First-principles data

When CuNi4O8 (Cm) is calculated with r2SCAN+U, the D_calc is 5.72 g/cm³.

When Na4Bi3 (Immm) is calculated with vdW-DF3-opt2, the D_calc is 6.04 g/cm³, the E_hull (compound itself excluded from the hull) is 26 meV/atom and the DOS(E_F) is 0.36 per eV per atom.

When Be2AlCN (R3m) is calculated with r2SCAN meta-GGA, the D_calc is 2.85 g/cm³, the E_hull (compound itself excluded from the hull) is 109 meV/atom and the E_coh is 5.44 eV per atom.

When Li4Al2Ti5Nb4O25 (P1) is calculated with r2SCAN meta-GGA, the D_calc is 3.89 g/cm³, the E_hull (compound itself excluded from the hull) is 95 meV/atom and the E_coh is 6.31 eV per atom.

We ran r2SCAN+rVV10 on RbB4N4 (P-6m2) and found that its D_calc is 1.89 g/cm³, its E_hull (compound itself excluded from the hull) is 45 meV/atom, its E_coh is 6.23 eV per atom and its DOS(E_F) is 0.09 per eV per atom.

When BiScSe3 (R3m) is calculated with vdW-DF-cx, the D_calc is 6.31 g/cm³ and the E_hull (compound itself excluded from the hull) is 41 meV/atom.

We ran r2SCAN+rVV10 on Ba6PdPt2 (P-3m1) and found that its D_calc is 5.48 g/cm³, its E_hull (compound itself excluded from the hull) is 3 meV/atom, its E_coh is 3.92 eV per atom and its DOS(E_F) is 0.43 per eV per atom.

When Na2BaMo2O8 (C2/c) is calculated with r2SCAN meta-GGA, the D_calc is 4.17 g/cm³ and the E_coh is 5.38 eV per atom.

We ran r2SCAN+U on Cr2TiV2O10 (P-1) and found that its D_calc is 3.92 g/cm³ and its E_hull (compound itself excluded from the hull) is 34 meV/atom.

When ScInGa2S6 (P31) is calculated with r2SCAN meta-GGA, the D_calc is 3.43 g/cm³, the E_hull (compound itself excluded from the hull) is 49 meV/atom and the E_coh is 4.09 eV per atom.

We ran r2SCAN meta-GGA on Al4BCP (Imma) and found that its D_calc is 2.71 g/cm³, its E_hull (compound itself excluded from the hull) is 115 meV/atom and its E_coh is 4.75 eV per atom.

When WSi (P-6m2) is calculated with r2SCAN meta-GGA, the D_calc is 11.86 g/cm³, the E_hull (compound itself excluded from the hull) is 196 meV/atom, the E_coh is 6.36 eV per atom and the DOS(E_F) is 0.30 per eV per atom.

We ran r2SCAN+rVV10 on arsenic trisulfide (As2S3) (Pnma) and found that its D_calc is 3.71 g/cm³ and its E_coh is 3.20 eV per atom. Measurements on As2S3 (phase not stated) find a density of 3.43 g/cm³ (300 K) and a cohesive energy of 3.32 eV per atom (heats of formation).

When TiSiSe (P4/nmm) is calculated with r2SCAN meta-GGA, the D_calc is 4.98 g/cm³, the E_hull (compound itself excluded from the hull) is -1 meV/atom, the E_coh is 4.89 eV per atom and the DOS(E_F) is 0.20 per eV per atom.

When TiSnF6 (P1) is calculated with r2SCAN meta-GGA, the D_calc is 4.04 g/cm³, the E_hull (compound itself excluded from the hull) is 13 meV/atom and the E_coh is 4.85 eV per atom.

When palladium(II) bromide (PdBr2) (Pnma) is calculated with r2SCAN meta-GGA, the D_calc is 5.03 g/cm³, the E_hull (compound itself excluded from the hull) is 15 meV/atom and the E_coh is 2.67 eV per atom. In the lab, PdBr2 (P21/c) shows a cohesive energy of 2.47 eV per atom (heats of formation). In the lab, PdBr2 (amorphous) shows a density of 5.173 g/cm³ (288 K).

When Sc4Mo5C9 (C2/m) is calculated with r2SCAN meta-GGA, the D_calc is 6.42 g/cm³, the E_hull (compound itself excluded from the hull) is 42 meV/atom, the E_coh is 6.65 eV per atom and the DOS(E_F) is 0.39 per eV per atom.

When Mg2AlO2(BO3) (P2/m) is calculated with r2SCAN meta-GGA, the D_calc is 3.34 g/cm³ and the E_coh is 5.99 eV per atom.

When Y5N3F4 (I4/mmm) is calculated with r2SCAN+D4, the D_calc is 5.86 g/cm³, the E_hull (compound itself excluded from the hull) is 146 meV/atom and the DOS(E_F) is 0.20 per eV per atom.

We ran r2SCAN meta-GGA on OsIr3Al4 (P4/mmm) and found that its D_calc is 13.56 g/cm³, its E_hull (compound itself excluded from the hull) is 13 meV/atom, its E_coh is 6.42 eV per atom and its DOS(E_F) is 0.16 per eV per atom.

We ran r2SCAN meta-GGA on sodium disilicate (Na2Si2O5) (Pbcn) and found that its D_calc is 2.51 g/cm³, its E_hull (compound itself excluded from the hull) is -7 meV/atom and its E_coh is 5.58 eV per atom. As measured, it has a density of 2.48 g/cm³ (α, high-temperature orthorhombic).

We ran r2SCAN meta-GGA on Hf3TiPt4Sn4 (P-43m) and found that its D_calc is 12.16 g/cm³, its E_hull (compound itself excluded from the hull) is 6 meV/atom and its E_coh is 6.00 eV per atom.

We ran r2SCAN+rVV10 on cubic boron nitride and found that its D_calc is 3.51 g/cm³, its E_hull (compound itself excluded from the hull) is 22 meV/atom and its E_coh is 6.94 eV per atom. Experimentally, it has a density of 3.48 g/cm³ (cubic, zincblende, theoretical density) and a cohesive energy of 309 kcal/mol (cubic, four-coordinate structure).

We ran r2SCAN meta-GGA on CuZnVO4(OH) (P212121) and found that its D_calc is 4.41 g/cm³ and its E_coh is 4.64 eV per atom.

When alpha-trititanium pentoxide is calculated with r2SCAN+U, the D_calc is 3.97 g/cm³ and the E_hull (compound itself excluded from the hull) is 11 meV/atom. As measured, Ti3O5 (high-temperature monoclinic (anosovite-like), C2/m) has a density of 4.11 g/cm³ (298 K, X-ray density, metastable at room temperature).

When Cd2Ga4SiP4S4 (P-4) is calculated with r2SCAN meta-GGA, the D_calc is 4.03 g/cm³, the E_hull (compound itself excluded from the hull) is 77 meV/atom and the E_coh is 3.48 eV per atom.

We ran r2SCAN meta-GGA on Ti8C2N (C2/m) and found that its D_calc is 4.58 g/cm³, its E_hull (compound itself excluded from the hull) is 93 meV/atom, its E_coh is 5.93 eV per atom and its DOS(E_F) is 0.65 per eV per atom.

When Ti2Pt15Sn3 (R-3m) is calculated with r2SCAN meta-GGA, the D_calc is 17.72 g/cm³, the E_hull (compound itself excluded from the hull) is 31 meV/atom, the E_coh is 5.77 eV per atom and the DOS(E_F) is 0.24 per eV per atom.

When KNiO2 (Pbca) is calculated with r2SCAN+U, the D_calc is 3.63 g/cm³.

We ran vdW-DF-cx on SrSbSe2F (P4/nmm) and found that its D_calc is 5.40 g/cm³, its E_hull (compound itself excluded from the hull) is 6 meV/atom and its DOS(E_F) is 0.01 per eV per atom.

When AuAlO2 (P42/mmc) is calculated with r2SCAN+rVV10, the D_calc is 7.86 g/cm³, the E_hull (compound itself excluded from the hull) is 181 meV/atom and the E_coh is 5.27 eV per atom.

When In2Ga2SiTe4 (C2) is calculated with r2SCAN+rVV10, the D_calc is 5.37 g/cm³, the E_hull (compound itself excluded from the hull) is 48 meV/atom and the E_coh is 3.24 eV per atom.